Na8GaAl4HSi6BO26F (P1)
functional: DD-r2SCANH with spin-orbit coupling
theoretical band gap: 7.9 eV

Mg2W3O8 (P63mc)
functional: HSE06
theoretical band gap: 3.0 eV

tetragonal CaBiOBr2F (P4/nmm, No. 129)
functional: HSE06
theoretical band gap: 3.4 eV

rhombohedral Ag3Ti4S8 (R3m, No. 160)
functional: HSE06
theoretical band gap: 0.7 eV

trigonal SrBi2O6 (P-31m, No. 162), start: r²SCAN
functional: GW (G0W0@r2SCAN)
theoretical band gap: 3.3 eV
experiment: optical gap 2.0 eV (diffuse reflectance)

triclinic Mg9Ni6Ga4O21 (P-1, No. 2)
functional: r2SCAN+U
theoretical band gap: 3.5 eV

monoclinic LaYbTiN3 (C2/c, No. 15)
functional: HSE06
theoretical band gap: 1.3 eV

triclinic LiSiSe2 (P-1, No. 2)
functional: HSE06
theoretical band gap: 2.6 eV